Calculated properties

Q: What does HSE give for Ca4PtAu intermetallic (P4/mmm)?
A: The density of states N(E) averaged over approximately E_F ± 0.2 eV is 0.344 states/eV per atom.

Task: estimate the HSE result for a (100)-oriented surface of CsAgCl2 (cesium silver chloride) (P4/nmm) (9.9 Å film).
Answer: E_vac − E_VBM 6.28 eV

Task: estimate the PET-OMat-S (machine-learned potential) result for a neutral V_Se center (site 3 of 4) in PtZrSe2Te2 (P3m1) (36-atom cell, from the pure elements) (remark: doubtful: it includes the strain energy of another functional's geometry).
Answer: ΔE_f 2.70 eV

Q: What does r²SCAN give for a (010)-oriented surface of TiNbRu3Al intermetallic (Amm2) (6.4 Å film)?
A: The density of states N(E) averaged over approximately E_F ± 0.2 eV is 0.607 states/eV per atom.